First-principles data

We ran r2SCAN and PBEsol+U on PuOBr (space group P4/nmm) and found that its electronic part of the relative permittivity (ε_el) is 4.93, its ε_ion is 20.0, its refractive index is 2.22, its double refraction is 0.247, its reflectance in the transparent region below the gap is 0.144 and its high-frequency polarizability α_∞ is 8.93 Å³ per formula unit.
We ran r²SCAN on SrMg2S3 (space group No. 164) (at 300 K) and found that its median free path ℓ of the phonons that carry heat is 9.9 nm, its median group velocity of heat-carrying phonons is 2.7 km/s and its median relaxation time of heat-carrying phonons is 4.5 ps.
When SrRh2P2 (space group No. 139) is calculated with r²SCAN, the ħω_p is 4.3 eV, the square root of the mean-square Fermi velocity is 0.49 ×10⁶ m/s, the Allen–Dynes logarithmically averaged phonon energy is 16 meV, the λ-weighted rms phonon frequency √⟨ω²⟩ is 22 meV, the product λ⟨ω²⟩ of electron-phonon coupling strength and mean-square phonon energy is 290 meV² and the λ-weighted median phonon energy is 16 meV.
When Ba2AgP (space group No. 166) (at 300 K) is calculated with r2SCAN+rVV10, the cubic-to-harmonic force ratio in percent at classical thermal displacements is 24, the Γ_4ph as a percentage of Γ_total for heat-carrying phonons is 11 and the wave-like tunneling share of κ_L in percent is 8.